Simulation summary

Zr2PdSi2 (Immm, No. 71), (100) surface, 5.7 Å film; HISS; work function: 3.84 eV
Zr5C4 (R-3m, No. 166), (10-11) surface, 11.5 Å film; r²SCAN+SOC; work function: 3.26 eV
Mo3GeSi5 (Imm2), (110) surface, 12.2 Å film; r²SCAN+SOC; work function: 4.54 eV
ScPtAgZn (F-43m), (110) surface, 11.3 Å film; DFT-HSE06; work function: 4.06 eV
TiNi4P2 (P4_2/mnm, No. 136), (001) surface, 5.3 Å film; SOGGA; work function: 4.64 eV
Sn5BiSe6 (C2/m), (010) surface, 6.2 Å film; DFT-PBEsol (remark: doubtful); work function: 4.22 eV
La4Zn3Ga (R-3m, No. 166), (11-20) surface, 5.2 Å film; DFT-r2SCAN; work function: 2.83 eV
Ta5Mo (P-3m1, No. 164), (10-10) surface, 8.0 Å film; DFT (LDA); work function: 3.65 eV
CaLaPd4Ga2 (P-6m2, No. 187), (11-20) surface, 4.4 Å film; WC; work function: 3.08 eV
La2PtPd2 (Immm, No. 71), (001) surface, 4.0 Å film; r²SCAN+rVV10; work function: 2.47 eV
HfTi2C2N (P3m1, No. 156), (11-20) surface, 9.3 Å film; rev-vdW-DF2; work function: 3.79 eV
Zr6GeBi2 (P-62m, No. 189), (10-10) surface, 6.6 Å film; DFT (LDA); work function: 4.02 eV
YBiO2I2, Te substituting for I (next to 1 Bi, 4 I, 4 O and 4 Y) in a sheet, 1 in 8; WC (remark: doubtful); work function: 5.86 eV
Au6AgIn2 (P4_2/mnm, No. 136), (100) surface, 4.4 Å film; DFT-PBEsol; work function: 4.51 eV
Mg2Pd5Al (Pbam, No. 55), (100) surface, 8.1 Å film; HISS; work function: 4.08 eV
MnAl, slab model of the (100) surface, about 8 Å thick (on the ordered crystal's own axes), with Sn for the outermost Al; DFT-PBEsol; work function: 4.28 eV
Nb2WS4Se2 (Cm), sheet, 2 layers; HSE06+D3(BJ) (remark: doubtful); work function: 6.20 eV
Ba2SnBi2 (Immm, No. 71), (001) surface, 15.3 Å film; DFT-r2SCAN; work function: 1.27 eV
TaRh2Al, slab model of the (110) surface, about 10 Å thick, with Sn for the outermost Al; N12; work function: 4.12 eV
TaWC2 (P-6m2), (11-20) surface, 7.4 Å film; DFT-r2SCAN; work function: 4.45 eV
HfNb6Mo2, slab model of the (001) surface, about 9 Å thick (on the ordered crystal's own axes), with V for the outermost Nb; DFT-PBEsol; work function: 3.82 eV
VWSn (I4/mmm), (101) surface, 6.2 Å film; HISS; work function: 3.83 eV
Ca4Ag2InGa (R-3m, No. 166), (11-20) surface, 10.4 Å film; r²SCAN+SOC; work function: 3.15 eV
HfPd8Al2 (Immm, No. 71), (010) surface, 10.3 Å film; DFT-PBEsol; work function: 4.68 eV
LaNiAs2 (P4/nmm), (100) surface, 9.9 Å film; mBEEF; work function: 3.87 eV
ScSbSeTe2, As substituting for Se in a sheet, 1 in 4; DFT-HSE06 (remark: doubtful); work function: 5.48 eV
Mo3Pt2N (P4132), (001) surface, 3.4 Å film; DFT-r2SCAN; work function: 4.59 eV
Fe3Si4 (C2/m, No. 12), (001) surface, 8.9 Å film; DFT-PBEsol; work function: 4.31 eV
TaWSe4 (Pmma, No. 51), two-dimensional (2D) nanosheet, 2 layers; r²SCAN+rVV10; work function: 5.52 eV
TeSe2, P incorporated on the Se sublattice in a sheet, 1 in 24; SCAN+rVV10; work function: 5.77 eV
MgLaPt4Al2 (R-3m, No. 166), (11-20) surface, 10.7 Å film; DFT-PBEsol; work function: 4.21 eV
CaZnAl (Imm2), (100) surface, 9.0 Å film; DFT-HSE06; work function: 3.68 eV